DFT results

clean Ru(101̄0), reaction BuSH → SBu* + H* (by S-H scission; BuSH = butanethiol), at a gas pressure of 10 Pa, in a 0.92 nm² simulation cell by transition-state theory on r2SCAN+rVV10 (remark: this method missed its lab check on sticking probabilities; an upper limit; no saddle was found; r2SCAN+rVV10's magnetism here may be an artefact) -> decadic logarithm of the reaction probability per incident molecule at 250 °C 0.0
clean W(110), reaction Hf(MeCp)2Me(OMe) → C14H19HfO* + H* (by C-H scission; Hf(MeCp)2Me(OMe) = methoxo(methyl)bis(methylcyclopentadienyl)hafnium) at a full inhibitor layer of acetic acid (bound by AcOH → C2H3O2* + ½ H2; 7.4 per nm²), at a gas pressure of 10 Pa, in a 1.48 nm² simulation cell by transition-state theory on optB88-vdW//r2SCAN+rVV10 (remark: not checked against measurements; from a constrained structure, not a true saddle; the inhibitors move aside, over an unknown barrier; with estimated vibrations) -> decadic logarithm of the reaction probability per incident molecule at 250 °C -47.3
protonolysis reaction TaI₅(g) + HCl(g) → TaClI₄(g) + HI(g) by transition-state theory with Eckart tunneling on ωB97M-V//ωB97X-D3(BJ) (remark: this method missed its lab check on rates) -> base-10 logarithm of the high-pressure-limit probability of reaction per collision at 100 °C -6.8, base-10 logarithm of the high-pressure-limit probability of reaction per collision at 200 °C -6.2, base-10 logarithm of the high-pressure-limit probability of reaction per collision at 300 °C -5.8, base-10 logarithm of the high-pressure-limit probability of reaction per collision at 400 °C -5.5
gas-phase abstraction Ru(dmbd)(CO)3 + CH3 → Ru(CH3C(CH2)C(CH2)CH2)(CO)3 + CH4, dmbd: 2,3-dimethylbutadiene by transition-state theory with Eckart tunneling on ωB97M-V//ωB97X-D3(BJ) (remark: not checked against measurements) -> base-10 logarithm of the high-pressure-limit probability of reaction per collision at 100 °C -9.5, base-10 logarithm of the high-pressure-limit probability of reaction per collision at 200 °C -8.6, base-10 logarithm of the high-pressure-limit probability of reaction per collision at 300 °C -7.9, base-10 logarithm of the high-pressure-limit probability of reaction per collision at 400 °C -7.4
AlN(0001) slab in which three of every four top aluminum atoms carry NH₂ and the fourth carries NH₃, reaction Ru(cymene)(chd) → Ru(cymene)* + chd (Ru(cymene)(chd) = (1,3-cyclohexadiene)(p-cymene)ruthenium), at a gas pressure of 10 Pa, in a 1.00 nm² simulation cell by transition-state theory on HSE06-D3(BJ)//r2SCAN+rVV10 (remark: r2SCAN+rVV10 missed its lab check on sticking probabilities; a lower path may exist; an upper limit; from a constrained structure, not a true saddle; the polar slab has an unscreened field; with estimated vibrations) -> decadic logarithm of the reaction probability per incident molecule at 250 °C -27.3
amorphous HfO₂ with 6.7 OH/nm², reaction O-H* + AlMe2(OiPr) → O-AlMe2* + iPrOH (AlMe2(OiPr) = isopropoxodimethylaluminium), at a gas pressure of 10 Pa, in a 1.19 nm² simulation cell by transition-state theory on rev-vdW-DF2//r2SCAN+rVV10 (remark: this method missed its lab check on sticking probabilities; one patch of a glass that a learned potential made) -> decadic logarithm of the reaction probability per incident molecule at 250 °C 0.0
gas-phase reaction Ru(C2H5)Cp(CO)2 + cyclo[OSiH2OSiH2] → Ru(OSiH2OSiH2CH2CH3)Cp(CO)2, second reactant: a molecular model of a siloxane ring of two Si; surface modeled: silica by transition-state theory with Eckart tunneling on ωB97M-V//ωB97X-D3(BJ) (remark: not checked against measurements; part of the path wasn't followed, so the barrier may be higher) -> base-10 logarithm of the high-pressure-limit probability of reaction per collision at 100 °C -30.4, base-10 logarithm of the high-pressure-limit probability of reaction per collision at 200 °C -25.2, base-10 logarithm of the high-pressure-limit probability of reaction per collision at 300 °C -21.8, base-10 logarithm of the high-pressure-limit probability of reaction per collision at 400 °C -19.4
vapor-phase conversion of TiCl₄ to Ti(N(CH₃)₂)Cl₃ by ligand exchange with SiH₃N(CH₃)₂ (byproduct SiH₃Cl) by transition-state theory with Eckart tunneling on ωB97M-V//ωB97X-D3(BJ) (remark: not checked against measurements) -> base-10 logarithm of the high-pressure-limit probability of reaction per collision at 100 °C -11.3, base-10 logarithm of the high-pressure-limit probability of reaction per collision at 200 °C -10.3, base-10 logarithm of the high-pressure-limit probability of reaction per collision at 300 °C -9.6, base-10 logarithm of the high-pressure-limit probability of reaction per collision at 400 °C -9.0
methylated amorphous SiO₂ with 2.8 × 10¹⁴ Si-CH₃/cm² and 1.4 × 10¹⁴ OH/cm² (SiOCH model), reaction O-H* + Zr(NMe2)4 → O-Zr(NMe2)3* + HNMe2 (Zr(NMe2)4 = tetrakis(dimethylamido)zirconium), at a gas pressure of 10 Pa, in a 1.45 nm² simulation cell by transition-state theory on HSE06-D3(BJ)//r2SCAN+rVV10 (remark: r2SCAN+rVV10 missed its lab check on sticking probabilities; an upper limit; no saddle was found; one patch of a glass that a learned potential made; the slab may have a lower form) -> decadic logarithm of the reaction probability per incident molecule at 250 °C 0.0
the gas-phase addition MoO2F2 + H2 → MoH(O)(OH)F2 by transition-state theory with Eckart tunneling on ωB97M-V//ωB97X-D3(BJ) (remark: not checked against measurements; may be far slower at low pressure) -> base-10 logarithm of the high-pressure-limit probability of reaction per collision at 100 °C -24.5, base-10 logarithm of the high-pressure-limit probability of reaction per collision at 200 °C -20.3, base-10 logarithm of the high-pressure-limit probability of reaction per collision at 300 °C -17.4, base-10 logarithm of the high-pressure-limit probability of reaction per collision at 400 °C -15.3
TiN(111), with a full layer of O in the places of the next N, and H on one O in three, reaction O-H* + AlMe2(OiPr) → O-AlMe(OiPr)* + CH4 (AlMe2(OiPr) = isopropoxodimethylaluminium), 0.93 nm² cell, gas at 10 Pa by transition-state theory on rev-vdW-DF2//r2SCAN+rVV10 (remark: this method missed its lab check on sticking probabilities) -> decadic logarithm of the reaction probability per incident molecule at 250 °C 0.0
the gas-phase abstraction Co(acac)2 + H → Co(CH3C(O)CHC(CH2)O)(acac) + H2, acac: acetylacetonate by transition-state theory with Eckart tunneling on ωB97M-V//ωB97X-D3(BJ) (remark: not checked against measurements) -> base-10 logarithm of the high-pressure-limit probability of reaction per collision at 100 °C -5.7, base-10 logarithm of the high-pressure-limit probability of reaction per collision at 200 °C -5.0, base-10 logarithm of the high-pressure-limit probability of reaction per collision at 300 °C -4.4, base-10 logarithm of the high-pressure-limit probability of reaction per collision at 400 °C -4.0
clean Mo(110), reaction MoCl5 → MoCl4* + Cl*, at a gas pressure of 10 Pa, in a 1.12 nm² simulation cell by transition-state theory on rev-vdW-DF2//r2SCAN+rVV10 (remark: this method missed its lab check on sticking probabilities; a lower, reacted state exists; an upper limit; no saddle was found) -> decadic logarithm of the reaction probability per incident molecule at 250 °C 0.0
gas-phase abstraction Cu(iPr-amd) + CH3 → Cu(CH3CH(CH2)NC(CH3)NCH(CH3)CH3) + CH4, iPr-amd: N,N'-diisopropylacetamidinate by transition-state theory with Eckart tunneling on ωB97M-V//ωB97X-D3(BJ) (remark: not checked against measurements; the pair may be trapped as a complex) -> base-10 logarithm of the high-pressure-limit probability of reaction per collision at 100 °C -9.5, base-10 logarithm of the high-pressure-limit probability of reaction per collision at 200 °C -8.8, base-10 logarithm of the high-pressure-limit probability of reaction per collision at 300 °C -8.2, base-10 logarithm of the high-pressure-limit probability of reaction per collision at 400 °C -7.7
gas-phase abstraction Ir(MeCp)(cod) + CH3 → Ir(cyclo[CH2CH2CHCHCH2CHCHCH])(MeCp) + CH4, cod: 1,5-cyclooctadiene by transition-state theory with Eckart tunneling on ωB97M-V//ωB97X-D3(BJ) (remark: not checked against measurements) -> base-10 logarithm of the high-pressure-limit probability of reaction per collision at 100 °C -8.6, base-10 logarithm of the high-pressure-limit probability of reaction per collision at 200 °C -7.8, base-10 logarithm of the high-pressure-limit probability of reaction per collision at 300 °C -7.2, base-10 logarithm of the high-pressure-limit probability of reaction per collision at 400 °C -6.8
the gas-phase protolysis TiF4 + (CH3)3CNH2 → Ti((CH3)3CNH)F3 + HF by transition-state theory with Eckart tunneling on ωB97M-V//ωB97X-D3(BJ) (remark: this method missed its lab check on rates) -> base-10 logarithm of the high-pressure-limit probability of reaction per collision at 100 °C -14.1, base-10 logarithm of the high-pressure-limit probability of reaction per collision at 200 °C -12.2, base-10 logarithm of the high-pressure-limit probability of reaction per collision at 300 °C -11.0, base-10 logarithm of the high-pressure-limit probability of reaction per collision at 400 °C -10.1